DFT results

[B3LYP-D4/C-PCM with 12 explicit outer waters] aqueous C3H3O4⁻, singlet, closed by a hydrogen bond from an acidic OH to another of its oxygens, protonated at carboxyl O; ligand, in any protonation state: malonate (remark: a structure keeps a stray imaginary mode): average number of H-bonds donated to outer-shell waters = 0.0, mean number of H-bonds accepted by the solute from the outer waters = 6.3
[B3LYP-D4/C-PCM with 12 explicit outer waters] aqueous-phase C2H5NO2, singlet, protonated at O on N and amide N; ligand, in any protonation state: acetohydroxamate: average number of H-bonds donated to outer-shell waters = 2, mean number of H-bonds accepted by the solute from the outer waters = 3
[B3LYP-D4/C-PCM with 12 explicit outer waters] aqueous C2H3O2S⁻, singlet, protonated at thiol S; ligand, in any protonation state: thioglycolate: average number of H-bonds donated to outer-shell waters = 0.0, mean number of H-bonds accepted by the solute from the outer waters = 5.3
[B3LYP-D4/C-PCM with 12 explicit outer waters] aqueous C7H4O3²⁻, singlet; ligand, in any protonation state: salicylate: average number of H-bonds donated to outer-shell waters = 0.0, mean number of H-bonds accepted by the solute from the outer waters = 7.3
[B3LYP-D4/C-PCM with 12 explicit outer waters] aqueous C4H2O4²⁻ ion, singlet; ligand, in any protonation state: maleate: average number of H-bonds donated to outer-shell waters = 0.0, mean number of H-bonds accepted by the solute from the outer waters = 8.7
[B3LYP-D4/C-PCM with 12 explicit outer waters] C6H6NO2⁺(aq), singlet, protonated at carboxyl O and ring N; ligand, in any protonation state: picolinate: average number of H-bonds donated to outer-shell waters = 2, mean number of H-bonds accepted by the solute from the outer waters = 1.7
[B3LYP-D4/C-PCM with 12 explicit outer waters] aqueous C2H7NO, singlet, protonated at alcohol O; ligand, in any protonation state: ethanolamine: average number of H-bonds donated to outer-shell waters = 1.3, mean number of H-bonds accepted by the solute from the outer waters = 2.7
[B3LYP-D4/C-PCM with 12 explicit outer waters] aqueous-phase C8H6O4, singlet, protonated at carboxyl O ×2; ligand, in any protonation state: phthalate: average number of H-bonds donated to outer-shell waters = 2, mean number of H-bonds accepted by the solute from the outer waters = 3